Calculated properties

HSE06 gives zinc at the copper position in Pd₆CuAs in No. 12 (site fraction 1/4) a density of states within about 0.4 eV of the Fermi energy of 0.381 states/eV per atom.

PBEsol gives a neutral vacancy on the tantalum sublattice (site 1 of 3) in Ta₅CN₄ in No. 187 (supercell of 40 atoms) a density of states within about 0.4 eV of the Fermi energy of 0.268 states/eV per atom.

PBEsol gives In₅Ga₂Sb₇ in No. 22 a density of states within about 0.4 eV of the Fermi energy of 0.422 states/eV per atom.

PBEsol predicts that a neutral vacancy on the gold sublattice in SrPd₃Au₂ in No. 191 (supercell of 36 atoms) has a density of states within about 0.4 eV of the Fermi energy of 0.601 states/eV per atom.

rMS-RPBEl predicts that a neutral phosphorus interstitial in Al₂NP in No. 115 (supercell of 32 atoms) (remark: doubtful: the average over energy may be far from the value at the Fermi level itself, and can even change the other way) has a density of states within about 0.4 eV of the Fermi energy of 0.107 states/eV per atom.

MS1 predicts that Ba₄PdSeI₂ in No. 10 has a density of states within about 0.4 eV of the Fermi energy of 0.675 states/eV per atom.

PBEsol gives Ta substituting for Hf in CrHfAs2 in P-3m1 (1 in 8) a density of states within about 0.4 eV of the Fermi energy of 0.478 states/eV per atom, a net magnetic moment of the simulation cell (spin only) of 0.001 Bohr magnetons and a maximum site-projected spin moment of 2.557 Bohr magnetons.

r²SCAN predicts that Sb substituting for Cu in SrCuO2 in Cmcm (1 in 8) has a density of states within about 0.4 eV of the Fermi energy of 0.224 states/eV per atom.

mTASK predicts that zirconium at the titanium position (4-fold site) in Ti₈C₅ in No. 166 (3.12% Zr-doped) has a density of states within about 0.4 eV of the Fermi energy of 0.415 states/eV per atom.

r2SCAN+rVV10 gives cobalt at the platinum position in Pt₃In₈Ga in No. 221 (site fraction 1/6) a density of states within about 0.4 eV of the Fermi energy of 0.378 states/eV per atom.

vdW-DF-cx predicts that ordered Zr₀.₅Ti₀.₅Se₂ in No. 10 has a density of states within about 0.4 eV of the Fermi energy of 0.289 states/eV per atom.

r2SCAN+rVV10 predicts that a neutral Al vacancy (site 1 of 9) in Pt5NiAl9 in P3m1 (45-atom cell) has a density of states within about 0.4 eV of the Fermi energy of 0.227 states/eV per atom.